| Crystal | Symmetry | Case | Functional | Workfunction [eV] |
|---|---|---|---|---|
| NiCuAl2 | R3m, no. 160 | (11-20) surface plane, 5.5 Å thick | SOGGA | 4.42 |
| TaNiGa | P-62m, no. 189 | (10-10) surface plane, 5.4 Å thick | DFT-r2SCAN | 4.26 |